Simulation summary

When an O atom (neighbours Ga at 1.90 Å (which has 4 O), In at 2.13 Å (5 O), In at 2.14 Å (5 O); 2.67 Å from the defect) at an O vacancy (charge 0; the missing O was bonded to 1 In, 1 Ga and 1 Zn; nearest metals In at 1.8 Å, Zn at 1.9 Å, Ga at 2.3 Å, In at 2.9 Å and In at 3.5 Å) in InGaZnO<sub>4</sub> (amorphous) (spectrum broadened by 1 eV, photon energies calibrated using the experimental ZnO peak) is calculated with r2SCAN with a full core hole (remark: not checked against measurements; a learned potential made the glass), the O K-edge XAS peak cross-section (1st of 3 peaks) is 1.40 Mb, the σ<sub>abs</sub> at O K-edge peak 2 of 3 is 0.70 Mb and the photoabsorption cross-section σ at the 3rd of 3 O K-edge peaks is 0.51 Mb.